DFT results

formula  space group  case  method  remark  result
Cu2O(100) with 5.6×10¹⁴ cm⁻² bridging OH (copper native oxide model)  -  reaction O-H* + Hf(NMe2)4 → O-Hf(NMe2)3* + HNMe2 (Hf(NMe2)4 = tetrakis(dimethylamido)hafnium) at a full inhibitor layer of ethanol (bound by EtOH + OH* → C2H5O* + H2O; 5.6 per nm²), less one molecule per cell,, 1.43 nm² cell, gas at 10 Pa  transition-state theory on HSE06-D3(BJ)//r²SCAN+rVV10  not checked against measurements; with estimated vibrations  log10 of the net rate per site in s⁻¹, ignoring competing reactions (150 °C) -12.9; log10 of the net rate per site in s⁻¹, ignoring competing reactions (250 °C) -11.6; log10 of the net rate per site in s⁻¹, ignoring competing reactions (350 °C) -10.8
fluorinated (110) face of rutile-phase SnO2 carrying 4.7 terminal and 4.7 bridging fluorine atoms per square nanometer, after exchange of 4.7 oxygen atoms per square nanometer for 2 F apiece  -  reaction O(surface) + F2(g) → 2 F(surface) + 1/2 O2(g), 1.29 nm² cell  r²SCAN+rVV10  not checked against measurements; a rebuilt layer, which a real surface needn't reach; sensitive to the slab's thickness  mean reaction energy (from zero up to this coverage) -3.47 eV
HfO2  Pca2_1  point defect F_O, charge 0, spin 1/2, on the O site with 3 Hf at a mean 2.10 Å, about C1 symmetry, nucleus: Hf with 7 O at 2.03 to 2.27 Å, 5.77 Å from the atom with the most spin  DD-PBE0 on HSE06 geometries  hardly checked against measurements for such a metal; this charge is never the stable one; the electron may be partly the host's own; the orbital term is left out, and may be large; the isotropic part lacks core polarization  isotropic ¹⁷⁷Hf hyperfine coupling a 14.2 MHz; axial ¹⁷⁷Hf hyperfine coupling b (A∥ = a + 2b) 0.36 MHz
hexagonal La2O3  -  point defect V_La, charge -2, spin 1/2, about Cs symmetry, nucleus: O with 4 La at 2.36 to 2.53 Å, 2.98 Å from the atom with the most spin  HSE06  this charge is never the stable one; the state is in doubt  principal ¹⁷O hyperfine value (smallest in size) 1.05 MHz; principal ¹⁷O hyperfine value (middle in size) 1.17 MHz; principal ¹⁷O hyperfine value (largest in size) -13.6 MHz; core-polarization part of the isotropic ¹⁷O hyperfine coupling 4.10 MHz
Os2Al3  I4/mmm  point defect V_Al  PBEsol  the same calculation in r2SCAN missed its lab check on diffusion in compounds; uses lower magnetic states in which it wasn't relaxed  effective formation energy (stoichiometric crystal at 300 °C) 2.37 eV
amorphous InGaZnO4 (cooled at 270 K/ps)  -  Zn atom (bonded to 3 O and 1 H; to 4 O without the defect; 1.72 Å from the defect) at an O vacancy holding one H (charge -1; as H on metal; the missing O was bonded to 2 In and 2 Zn; nearest metals Zn at 1.7 Å, Zn at 1.9 Å, In at 2.7 Å, In at 2.7 Å and Ga at 3.2 Å)  r²SCAN  not checked against measurements; a learned potential made the glass; metals trap two of the electrons, and in HSE06 such forms are almost never as stable as charge +1; includes a lasting rearrangement of the glass; without the cell's charged background, about 0.2 eV higher per unit of positive charge; with the core hole its sign may differ  initial-state Zn 1s binding-energy shift (relative to its element's mean in the defect-free film) 0.65 eV; initial-state Zn 1s binding-energy shift (relative to the same atom without the defect) 0.70 eV
wurtzite AlN containing 33.3 at.% indium relative to total cations  -  (0001) film at -1% biaxial strain, one quasi-random Al32In16N48 cell  r²SCAN  not checked against measurements  lattice constant a 3.215 Å; lattice constant c 5.266 Å
Si  -  point defect Cl_i, charge +1, C2 symmetry  RPBE at r²SCAN's lattice  further local modes may be missing  mean distance from Cl to 2 Si neighbours (for the defect's Cl, 64-site cell, one k-point) 2.166 Å
gas-phase reaction Hf(NMe2)3(OiPr) → Hf(NMe2)2(OiPr) + NMe2  -  -  CCSD(T)//PBE0-D3(BJ)  not checked against measurements  bond dissociation enthalpy at 298 K 393.9 kJ/mol
GaN  -  N_i-B_Ga, in its lowest form at each charge  DD-r²SCAN  not checked against measurements  lowest principal value of the elastic dipole (positive if it expands the crystal) (charge 0) -10.4 eV; middle principal value of the elastic dipole (positive if it expands the crystal) (charge 0) -7.6 eV; highest principal value of the elastic dipole (positive if it expands the crystal) (charge 0) 12.2 eV
SiBr4 adsorbed on Si-terminated C49-TiSi2(021) (axes a < c < b)  -  -  rev-vdW-DF2  -  longest Br-Si bond length within the adsorbate 2.22 Å
amorphous Ta2O5 with 4.7 OH per nm²  -  reaction BuPO3H2 → O2P(OH)Bu* + H* (by O-H scission; BuPO3H2 = butylphosphonic acid), 1.27 nm² cell  ωB97M-V//r²SCAN+rVV10  not checked against measurements; one patch of a glass that a learned potential made; the slab has a lower form  reaction energy (from the separated reactants to the adsorbed products) -1.91 eV
reactant complex of the gas-phase reaction Ru(C2H5)Cp(CO) + Si(NH2)4 → RuH(NHSi(NH2)3)(C2H5)Cp(CO)  -  singlet; second reactant: a molecular model of an amino group; surface modeled: silicon nitride  PW6B95-D3(BJ)//ωB97X-D3(BJ)  not checked against measurements  enthalpy at 298 K relative to the separated reactants -54.9 kJ/mol
Ga on Sn's site in free-standing monolayer 1T-SnS2  -  -  r²SCAN+rVV10 with spin–orbit coupling  the same atoms are lower as another defect; such values missed their lab check  transition level above valence band (+2/+1) -0.91 eV; transition level below conduction band (+2/+1) 2.86 eV; transition level relative to the vacuum level (+2/+1) -8.02 eV
the reaction Mo(PhMe)2(g) + 28/3 O3(g) → Mo(s) + 14 CO2(g) + 8 H2(g)  -  -  rev-vdW-DF2  this method missed its lab check, putting depositions too far uphill  electronic reaction energy -67.51 eV; reaction free energy with each gas at 1 bar (200 °C) -75.58 eV; reaction free energy with each gas at 1 bar (300 °C) -77.06 eV; reaction free energy with each gas at 1 bar (400 °C) -78.54 eV
Ta2Co  I4/mcm  r2SCAN structure  HSE06 + Boltzmann transport with a constant relaxation time  the same calculation in r2SCAN missed its lab check on Hall coefficients for a constant mean free path  ordinary weak-field Hall coefficient at 295 K (negative if electron-like) (field along a) 3.19 ×10⁻¹⁰ m³/C; ordinary weak-field Hall coefficient at 295 K (negative if electron-like) (field along c) -0.934 ×10⁻¹⁰ m³/C; ordinary weak-field Hall coefficient at 295 K (negative if electron-like) (averaged over directions) 1.81 ×10⁻¹⁰ m³/C
amorphous In-Zn oxide (In:Zn = 1:1)  -  O atom (bonded to 1 In and 3 Zn at 1.94 to 2.28 Å), defect-free, quenched sample 4  r²SCAN  such values missed their lab check; a learned potential made the glass  quadrupole coupling C_Q of ¹⁷O -1.65 MHz; field-gradient asymmetry η 0.20
gas-phase reaction SbH2(NCO) → SbH + HNCO  -  -  transition-state theory on ωB97M-V//PBE0-D3(BJ)  not checked against measurements; the products need a change of spin  log10 of the high-pressure rate constant in s⁻¹ (200 °C) -9.4; log10 of the high-pressure rate constant in s⁻¹ (300 °C) -5.3; log10 of the high-pressure rate constant in s⁻¹ (400 °C) -2.5
gaseous SbFBr2⁻  -  doublet, anion of: dibromofluoroantimony  ωB97X-D3(BJ)  -  harmonic wavenumber (mode 1 of 6 in ascending order) 30 cm-1; harmonic wavenumber (mode 2 of 6 in ascending order) 61 cm-1; harmonic wavenumber (mode 3 of 6 in ascending order) 156 cm-1; harmonic wavenumber (mode 4 of 6 in ascending order) 158 cm-1; harmonic wavenumber (mode 5 of 6 in ascending order) 200 cm-1; harmonic wavenumber (mode 6 of 6 in ascending order) 587 cm-1
In-Ga-O in the amorphous phase (In:Ga at. ratio 1:1)  -  Ga atom (bonded to 6 O; 3.63 Å from the defect) at interstitial H (charge +1; as a hydroxyl; nearest metals Ga at 2.3 Å, Ga at 2.3 Å, Ga at 2.5 Å, Ga at 2.9 Å and In at 3.2 Å)  HSE06 on r²SCAN geometries  such values missed their lab check; a learned potential made the glass  quadrupole coupling C_Q of ⁷¹Ga 12.9 MHz
the gas-phase dissociative ionization e⁻ + SiI(NMe2)3 → Si(NMe2)3 + I⁺ + 2 e⁻  -  -  r²SCAN-D4//ωB97X-D3(BJ)  not checked against measurements  thermochemical threshold energy at 0 K 13.82 eV
substitutional F at the O site in a-InGaZnO with In:Ga:Zn = 1:1:2  -  at an O site originally bonded to Zn at 1.88 Å, Zn at 1.88 Å, In at 2.08 Å  HISS  a learned potential made the glass; not checked against measurements; one site in one model; may include the glass's own relaxation; includes a lasting rearrangement of the glass  transition level below conduction band (+1/-1) -0.34 eV
C5H4Me adsorbate layer on the (211) facet of Ir  -  1.82 nm² cell  rev-vdW-DF2  -  work function (0.5 per nm²) 4.93 eV; mean Bader charge per adsorbate (0.5 per nm²) -0.08 e; work function (1.1 per nm²) 4.48 eV; mean Bader charge per adsorbate (1.1 per nm²) -0.13 e; work function (1.6 per nm²) 4.12 eV; mean Bader charge per adsorbate (1.6 per nm²) -0.15 e
reaction Si3H8* + F* → SiH3SiH2SiH2* + HF* on CsCl-type RuSi(110)  -  -  non-spin-polarized r²SCAN+rVV10//rev-vdW-DF2  the same calculation in rev-vdW-DF2 missed its lab check; these minima needn't be the lowest  forward barrier from the local minimum just before the transition state 1.655 eV; reverse barrier from the local minimum just after the transition state 0.401 eV